Simulation summary

ReCoP (Pnma), (112) surface by r2SCAN meta-GGA => work function 4.70 eV